Crystal	Symmetry	System	Method	Result
Al3NiPt2Hf3	No. 189	under uniaxial strain of +2.4% in the [0001] direction	HSEsol	theoretical energy band gap 0.0 eV
CaSrBa2P2O	No. 71	-	SevenNet-0 (machine-learned potential)	average volume per atom 27 Å3/atom